DFT results

Formula & System & Method & Remark & Layer-resolved density of states at E$_{F}$ for cation layer 1 [per eV per cation] & Layer-resolved density of states at E$_{F}$ for cation layer 2 [per eV per cation] & Layer-resolved density of states at E$_{F}$ for cation layer 3 [per eV per cation] & Layer-resolved density of states at E$_{F}$ for cation layer 4 [per eV per cation] & Layer-resolved density of states at E$_{F}$ for cation layer 5 [per eV per cation] & Layer-resolved density of states at E$_{F}$ for cation layer 6 [per eV per cation] \\
\hline
tetragonal P4mm BaTiO$_{3}$(001) ferroelectric capacitor with Al(001) electrodes under short-circuit boundary conditions & 16 cation planes thick, ending in TiO2 below and BaO above, fcc Al strained to fit the film, started as one domain, polarized toward the top interface, polarity named as it started, planes counted from the interface that the polarization points away from & r²SCAN+rVV10 & not checked against measurements; the film split into two opposed domains, so its polarization and field are only means; an electrode reconstructed & 0.87 & 0.012 & 0.61 & 0.0080 & 0.61 & 0.0097 \\
MFM capacitor at V = 0 (film: Pca21 ZrO$_{2}$ (001), both electrodes: W (110)) & 8 cation planes thick, bcc W strained to fit the film, abrupt single-domain model, polarization counted from cubic fluorite, polarized from bottom to top, with one O moved from the film's outermost layer into the electrode at the bottom interface, one per 80 Å², neutral cell, planes counted from the interface that the polarization points away from & r²SCAN+rVV10 & not checked against measurements & 0.099 & 0.0061 & 0.00027 & 2.2e-05 & 4.2e-05 & 0.00053 \\
MFM capacitor at V = 0 (film: Pca21 Hf$_{0.5}$Zr$_{0.5}$O$_{2}$ (001), both electrodes: Ru (0001)) & 8 cation planes thick, ordered alloy, hcp Ru strained to fit the film, abrupt single-domain model, polarization counted from cubic fluorite, polarized from bottom to top, with one O moved from the film's outermost layer into the electrode at the top interface, one per 79 Å², neutral cell, planes counted from the interface that the polarization points away from & r²SCAN+rVV10 & not checked against measurements; the electrode is strained by up to 5.9% & 0.059 & 0.0033 & 0.00021 & 1.9e-05 & 4.9e-05 & 0.00060 \\